When a Cl atom (in Cl3Si; bonded to Si, and to Ir of the surface) of reacted Si2Cl6 (split into Cl2Si (on Ir and O), Cl3OSi (with O from the slab, on Ir) and Cl (on Ir)) on Ir(111) surface with a 1/4 ML (2×2) oxygen overlayer in fcc hollow sites (0.98 nm⁻² coverage) is calculated with RPBE ΔSCF on r²SCAN+rVV10 geometries (remark: not checked against measurements; other products may be lower), the core-level Cl 2p3/2 binding-energy shift (relative to Cl bonded to Si in gaseous Si2Cl6, after adding the adsorbate-free surface's work function) is -1.26 eV.

When a Cl atom (in Cl3Hf; bonded to Hf, and to Al of the surface; Cl-Hf 2.67 Å, Cl-surface Al 2.30 Å) of the adsorbed product of the step HfCl4 → HfCl3* + Cl* on bare (0001) surface of α-Al2O3 (0.73 nm⁻² coverage) is calculated with HSE06 ΔSCF on r²SCAN+rVV10 geometries (remark: not checked against measurements; the product may have lower forms), the core-level Cl 2p3/2 binding-energy shift (relative to Cl bonded to Hf in gaseous HfCl4) is -1.97 eV.

When a Cl atom (bonded to C of the surface; accepting an H bond from O) of reacted Cl2 (split into CH3Cl (with CH3 from the slab, with no bond to the surface) and Cl (on Si)) on silylated SiO2 (α-cristobalite, (101) face) with 2.4 –OSi(CH₃)₃ and 2.4 residual OH per nm² (0.61 nm⁻² coverage) is calculated with PBEsol ΔSCF on r²SCAN+rVV10 geometries (remark: not checked against measurements; one of several forms of this termination; other products may be lower), the core-level Cl 2p3/2 binding-energy shift (relative to Cl bonded to Cl in gaseous Cl2) is -2.78 eV.

We ran r²SCAN ΔSCF on r²SCAN+rVV10 geometries on a Cl atom (bonded to 3 Mo of the surface) of reacted SiCl4 (split into Cl3Si (on O) and Cl (on Mo)) on (110) surface of molybdenum with a 2×1 superstructure of oxygen in threefold hollows at half-monolayer coverage (0.89 nm⁻² coverage) (remark: not checked against measurements; other products may be lower) and found that its core-level Cl 2p3/2 binding-energy shift (relative to Cl bonded to Si in gaseous SiCl4, after adding the adsorbate-free surface's work function) is -2.53 eV, its initial-state part of the Cl 2p3/2 shift (relative to Cl bonded to Si in gaseous SiCl4, after adding the adsorbate-free surface's work function) is 0.65 eV and its final-state (screening) part of the Cl 2p3/2 shift (relative to Cl bonded to Si in gaseous SiCl4, after adding the adsorbate-free surface's work function) is -3.18 eV.

We ran PBEsol ΔSCF on r²SCAN+rVV10 geometries on a Cl atom (in AlCl2; bonded to Al) of reacted AlCl3 (split into AlCl2 (on Ru) and Cl (on Ru)) on bare Ru(0001) slab (0.99 nm⁻² coverage) (remark: not checked against measurements; other products may be lower) and found that its core-level Cl 2p3/2 binding-energy shift (relative to Cl bonded to Al in gaseous AlCl3, after adding the adsorbate-free surface's work function) is -2.92 eV.

We ran PBEsol ΔSCF on r²SCAN+rVV10 geometries on a Cl atom (bonded to Al, and to Hf of the surface) of intact adsorbed AlMe2Cl on clean (-111) face of HfO2 in the monoclinic phase (0.76 nm⁻² coverage) (remark: not checked against measurements) and found that its core-level Cl 2p3/2 binding-energy shift (relative to Cl bonded to Al in gaseous AlMe2Cl) is -1.07 eV.

When a Cl atom (bonded to Ta, and to Si of the surface; one of 2 alike) of intact adsorbed TaCl5 on bare Si(100), with buckled dimers (p(2×2)) (coverage 0.85 per nm²) is calculated with PBEsol ΔSCF on r²SCAN+rVV10 geometries (remark: not checked against measurements; partly dissociated, with a bond stretched by over 18%; at best metastable, as a reacted form is lower), the core-level Cl 2p3/2 binding-energy shift (relative to Cl bonded to Ta in gaseous TaCl5, 2.27 Å from its heavy neighbour) is -1.87 eV.